Task: estimate the hybrid DFT (HSE06) result for CdKFCl2 [P2_1/m].
Answer: mean distance from Cl to its 2 nearest neighbours 2.671 Å

Task: estimate the DFT (r2SCAN) result for CuI2Cl [P2_1/m].
Answer: mean distance from Cl to its 2 nearest neighbours 2.360 Å

Q: What does hybrid DFT (HSE06) give for Cd2K2F2Br3Cl [Pm]?
A: The mean distance from Cl to its 2 nearest neighbours is 2.688 Å and the mean distance from Br to its 2 nearest neighbours is 2.800 Å.

Q: What does DFT (r2SCAN) give for LuYCl3F3 [Fmm2]?
A: The mean distance from Cl to its 2 nearest neighbours is 2.616 Å.

Q: What does r2SCAN+D3(BJ) give for Ag3Cl5F [Imm2]?
A: The mean distance from Cl to its 2 nearest neighbours is 2.441 Å.

Q: What does r2SCAN+D3(BJ) give for Os2O2Br3Cl [C2]?
A: The mean distance from Cl to its 2 nearest neighbours is 2.416 Å and the mean distance from Br to its 2 nearest neighbours is 2.529 Å.

Q: What does DFT-PBEsol give for Cd4At7Cl [P1]?
A: The mean distance from Cl to its 2 nearest neighbours is 2.514 Å.